{"compound": "ordered ZnSe0.875S0.125", "space_group": "F-43m, no. 216", "method": "a calculation of effective masses (r2SCAN on HSE06's structure, without spin-orbit coupling)", "abs(Ec↑ − Ec↓) [eV]": 0.00, "energy of the next band above the CBM at the same k-point, relative to the CBM [eV]": 1.16, "closest approach in energy of the top valence band to the next lower band around the VBM [eV]": 0.00, "effective hole mass mh* along the direction of smallest mass [m0]": 0.68, "largest principal effective mass of holes [m0]": 0.68, "magnitude of the exchange splitting of the valence band edge [eV]": 0.00}
{"compound": "CaAu6Bi2", "space_group": "P3m1", "method": "r2SCAN", "color coordinate difference a* − b*": -3.8}
{"compound": "BaAgSF", "space_group": "P4/nmm", "method": "HSE06", "calculated smallest direct gap [eV]": 2.59}
{"compound": "Sr4Al6O12Te", "space_group": "I-43m", "method": "r2SCAN", "formation energy per atom [eV/atom]": -3.23}
{"compound": "CsAs2Te4", "space_group": "P-1, no. 2", "system": "(101) surface", "method": "r2SCAN+rVV10", "surface energy γ [J/m2]": 0.27}
{"compound": "Ti3C2As", "space_group": "P6_3/mmc, no. 194", "method": "linear response in r2SCAN", "electron-phonon interaction constant λ": 0.85}
{"compound": "HfGe2O6", "space_group": "C2/c, no. 15", "method": "HSE06", "remark": "without LO-TO splitting", "highest-frequency Γ mode without LO–TO splitting [1/cm]": 991}
{"compound": "Fe2O(PO4)", "space_group": "C2/c, no. 15", "method": "PBEsol+U, on the structure from r2SCAN+U", "electronic part of the relative permittivity (εel)": 8.12}
{"compound": "Li2Sr2Zn", "space_group": "Immm, no. 71", "method": "r2SCAN+rVV10", "net spin moment [μ_B/atom]": 0.00}
{"compound": "ScNi2Ge", "space_group": "Fm-3m, no. 225", "method": "PBEsol", "resistivity of a square wire of width 8 nm at 300 K [micro-ohm cm]": 88.8}
{"compound": "YWB4", "space_group": "Pbam, no. 55", "method": "r2SCAN", "volume [Å³ per atom]": 10.6}
{"compound": "ErCu4Cd", "space_group": "F-43m, no. 216", "method": "r2SCAN", "remark": "4f moments left out", "net spin moment [μ_B/atom]": 0.00}
{"compound": "chalcopyrite BeSiAs2", "system": "temperature: 300, mass of: Si, mass: 72.6", "method": "Boltzmann equation in r2SCAN, with Si's mass set to 72.6", "Tr(κph)/3 at T = 300 K from the phonon Boltzmann equation at the r2SCAN level, with one atomic species assigned a different mass [W/(m·K)]": 58.64, "largest eigenvalue of κ_lat (r2SCAN, phonon BTE, T = 300 K, one element's mass altered) [W/(m·K)]": 59.18, "lattice thermal conductivity along the least conductive direction at 300 K (BTE, r2SCAN, one element's atomic mass modified) [W/(m·K)]": 57.57, "r2SCAN-BTE phonon thermal conductivity anisotropy factor (highest/lowest direction) at 300 K after changing the atomic mass of one element": 1.03, "orientationally averaged lattice thermal conductivity κl at 300 K with monoisotopic elements and mass substitution on one species (Peierls–Boltzmann equation, r2SCAN) [W/(m·K)]": 59.87, "mean relative phonon linewidth at 300 K (BTE, r2SCAN, one element's mass changed) [%]": 0.25}
{"compound": "Li2Ti4O9", "space_group": "P-3c1, no. 165", "method": "r2SCAN+rVV10", "formation energy per atom [eV/atom]": -3.19}
{"compound": "RbPt4Sn12", "space_group": "Im-3, no. 204", "method": "r2SCAN", "calculated energy band gap [eV]": 0.00}
{"compound": "ordered Ti2Ga0.5Al2.5", "space_group": "P4/m, no. 83", "method": "r2SCAN", "ρ_calc [g/cm³]": 4.18, "energy above the lowest-energy combination of other phases [meV per atom]": 12, "cohesive energy [eV/atom]": 4.42, "DOS at EF [per eV per atom]": 0.57}